DFT results

free-standing 6-cation-layer (01-11) slab of hexagonal P-3m1 La<sub>2</sub>O<sub>3</sub>, p(2×1), on each face 1 O each exchanged for 2 Cl per 55 Å² cell, hkl on a = 3.9, b = 3.9, c = 6.1 Å by r2SCAN+rVV10 (remark: not checked against measurements) => effective coordination number in cation layer 1 from the surface, averaged over both faces 5.5, effective coordination number in cation layer 2 from the surface, averaged over both faces 5.9, effective coordination number in cation layer 3 from the surface, averaged over both faces 5.9
unsupported w-GaN(0001) film (P6_3mc, 6 cation layers), 2×2 cell (35 Å²), adsorbed ion pairs at 4 per cell, F⁻ on the positive face, H⁺ on the negative face by r2SCAN+rVV10 (remark: not checked against measurements; the relaxation didn't fully converge) => effective co-ordination number of cation layer 1, counting inwards from the face with positive bound polarisation charge 5.0, effective co-ordination number of cation layer 2, counting inwards from the face with positive bound polarisation charge 4.0, effective co-ordination number of cation layer 3, counting inwards from the face with positive bound polarisation charge 4.0, effective co-ordination number of cation layer 4, counting inwards from the face with positive bound polarisation charge 4.0, effective co-ordination number of cation layer 5, counting inwards from the face with positive bound polarisation charge 4.0, effective co-ordination number of cation layer 6, counting inwards from the face with positive bound polarisation charge 4.0
isolated slab with 10 metal-atom layers built from bulk ferroelectric Pca21 HfO<sub>2</sub> in the (111) orientation, polarization along c, 1 F⁻ adsorbed on the positive surface and 1 O replaced by F on the negative surface per 45 Å² cell by r2SCAN+rVV10 (remark: not checked against measurements) => effective co-ordination number of cation layer 1, counting inwards from the face with positive bound polarisation charge 5.8, effective co-ordination number of cation layer 2, counting inwards from the face with positive bound polarisation charge 6.8, effective co-ordination number of cation layer 3, counting inwards from the face with positive bound polarisation charge 6.8, effective co-ordination number of cation layer 4, counting inwards from the face with positive bound polarisation charge 6.8, effective co-ordination number of cation layer 5, counting inwards from the face with positive bound polarisation charge 6.8, effective co-ordination number of cation layer 6, counting inwards from the face with positive bound polarisation charge 6.8